wurtzite GaN, Ga-site Be complexed with N-site P, lowest-energy configuration for each charge state / DD-r2SCAN (remark: not checked against measurements) / relaxation volume in charge state 0 6.2 Å^3 / rate of change of formation energy with (001) in-plane biaxial tensile strain at charge 0 -100 meV/% / dE_f/dε for uniaxial stress ∥ [100] (ε > 0 in tension, q = 0, min. over orientations) -46 meV/% / highest slope of formation energy vs. tensile strain among defect orientations, uniaxial stress along [100], charge 0 -28 meV/%
theta-Al2O3 [C2/m], K interstitial, at the energy minimum of the migration path / DFT-r2SCAN (remark: not checked against measurements) / relaxation volume (charge state +1, electron reservoir at the VBM) 19.0 Å^3 / relaxation volume in charge state +1 with the Fermi level at the conduction band minimum 26.1 Å^3
α-quartz SiO2 [P3221], S on O's site next to interstitial O, in its lowest form at each charge / DFT-r2SCAN (remark: not checked against measurements) / relaxation volume in charge state 0 38.5 Å^3 / rate of change of formation energy with (001) in-plane biaxial tensile strain at charge 0 -137 meV/% / dE_f/dε for uniaxial stress ∥ [100] (ε > 0 in tension, q = 0, min. over orientations) -64 meV/% / highest slope of formation energy vs. tensile strain among defect orientations, uniaxial stress along [100], charge 0 -53 meV/%
baddeleyite-type HfO2, Hf-site Ti complexed with a Li interstitial, lowest-energy configuration for each charge state / DD-r2SCAN (remark: not checked against measurements) / relaxation volume (charge state -1, electron reservoir at the VBM) 5.0 Å^3 / relaxation volume in charge state -1 with the Fermi level at the conduction band minimum 3.7 Å^3